{"compound": "Ag2CdSiS4", "space_group": "Pmn21", "method": "r2SCAN meta-GGA", "Fröhlich coupling constant α for electrons": 0.612, "Eb (electron polaron) [meV]": 19, "polaron effective mass m*p (electron) [m_0]": 0.25, "Fröhlich polaron coupling constant for holes": 1.32, "h⁺ polaron binding energy [meV]": 42, "h⁺ polaron eff. mass [m_0]": 1.3}
{"compound": "Ge5Si11", "space_group": "P1", "system": "holes", "method": "HSE06 with spin–orbit coupling", "max. power factor/τ (T = 300 K) [×10¹⁰ W/(m K² s)]": 12, "max. power factor/τ (T = 600 K) [×10¹⁰ W/(m K² s)]": 34, "max. power factor/τ (T = 900 K) [×10¹⁰ W/(m K² s)]": 56}
{"compound": "BiLu3O3", "space_group": "#12", "system": "valence-band holes", "method": "HSE06 with spin–orbit coupling", "Seebeck coefficient (1e+18 cm⁻³ doping, 600 K) [uV/K]": 438, "Seebeck coefficient (1e+19 cm⁻³ doping, 600 K) [uV/K]": 385, "Seebeck coefficient (1e+20 cm⁻³ doping, 600 K) [uV/K]": 201, "Seebeck coefficient (1e+21 cm⁻³ doping, 600 K) [uV/K]": 48}
{"compound": "scheelite-type CaO4Se", "method": "r2SCAN meta-GGA", "F_vib including zero-point energy at 50 K [meV atom⁻¹]": 74, "F_vib including zero-point energy at 100 K [meV atom⁻¹]": 72, "F_vib including zero-point energy at 200 K [meV atom⁻¹]": 64, "F_vib including zero-point energy at 298 K [meV atom⁻¹]": 48, "F_vib including zero-point energy at 600 K [meV atom⁻¹]": -35, "F_vib including zero-point energy at 1000 K [meV atom⁻¹]": -200}
{"compound": "CsNdTe3Zn", "space_group": "#63", "system": "temperature: 300 K", "method": "r²SCAN+rVV10", "frequency at which the normalised accumulated lattice thermal conductivity reaches 50% [1/cm]": 31, "frequency at which the normalised accumulated lattice thermal conductivity reaches 90% [1/cm]": 86}
{"compound": "N2Nd4Te3", "space_group": "#62", "system": "temperature: 300 K", "method": "r²SCAN+rVV10", "a-axis lattice thermal conductivity [W m-1 K-1]": 1.0, "lattice thermal conductivity along the b axis [W m-1 K-1]": 1.6, "lattice thermal conductivity κl in the c direction [W m-1 K-1]": 1.0}
{"compound": "Tm6UO12", "space_group": "R-3", "method": "r2SCAN meta-GGA", "dNN(U–O) [Å]": 2.08, "dNN(Tm–O) [Å]": 2.17}
{"compound": "InSb-IV", "space_group": "#63", "method": "r²SCAN+rVV10", "mean onsite force constant of the indium atoms [N/m]": 52, "mean onsite force constant of the antimony atoms [N/m]": 71}